Al(C2H5)F adsorbed on the Al-terminated RuAl(100) surface; optB88-vdW//rev-vdW-DF2 (remark: the same calculation in rev-vdW-DF2 missed its lab check); formation energy relative to Al(s), CH4(g), HF(g) and H2(g) -1.16 eV
amorphous AlOF (a-AlOF), reaction Al* + 3 F* + 2 Sn(acac)2(g) → Al vacancy + AlF(acac)2(g) + 2 SnF(acac)(g) at a top Al atom (originally bonded to 4 F and 2 O), in a rebuilt form of the surface, 1.39 nm² cell; r²SCAN+rVV10 (remark: this method missed its lab check on which materials etch; one site of one small amorphous model); overall energy of reaction per atom etched 4.02 eV
adsorbate-free Ge(100) with buckled Ge-Ge dimers in a p(2×2) arrangement, N atom (in H8NSi3; bonded to 3 Si) of reacted trisilylamine (split into H8NSi3 (on Ge) and H (on Ge)), coverage 0.78 per nm²; r²SCAN ΔSCF on r²SCAN+rVV10 geometries (remark: its lab check passed, but had no case like this; other products may be lower); N 1s XPS binding energy referred to the vacuum level of the surface before adsorption and calibrated to a single measured peak 403.00 eV
the gas-phase dissociative ionization e⁻ + GaCl3(PH3) → GaCl2(PH3)⁺ + Cl + 2 e⁻; B2GP-PLYP-D3(BJ)//ωB97X-D3(BJ) (remark: not checked against measurements); thermochemical onset at 0 K 11.01 eV
Al2Ca (Fd-3m), Al self-interstitial; r2SCAN (remark: a host atom left its site as it relaxed); defect relaxation volume (192-site supercell) 29.9 Å^3; nearest defect atom–Al distance 2.48 Å
clean Si(001)-2×1, reaction AsH3(g) → AsH2* + H* (dissociative adsorption; AsH2 goes to the Si atom and H to the P atom) at the two atoms of one dimer (bare Si and bare P), 2.36 nm² cell; rev-vdW-DF2//r²SCAN+rVV10 (remark: not checked against measurements; the adsorbed state is at another site); precursor-state adsorption energy before reaction (negative = bound) -0.79 eV
bare Ru(0001) slab, surface Ru atom (bonded to 9 Ru, and to Br of the adsorbate; level with the adsorbate-free surface's top heavy atom; one of 4 alike) beside intact adsorbed HfBr4, coverage 0.99 per nm²; r²SCAN on r²SCAN+rVV10 geometries; ground-state partial charge on Ru from Bader analysis 0.02 e; Bader charge of Ru with the core hole (hole charge included) -0.25 e; highest minus lowest initial-state Ru 3d5/2 core-level shift (CLS) among like atoms 0.06 eV
clean Si(111)-2×2 with adatoms, band of the umbrella of SiH3 bonded to Si (2 modes per cell) at the reacting site after the step Si2H6(g) → SiH3* + SiH3* (at an adatom and the nearest rest atom (bare Si and bare Si)), 1.5 nm² cell; PBEsol (remark: not checked against measurements; the product may have lower forms); IR intensity per cell with the field normal to the surface 230 km/mol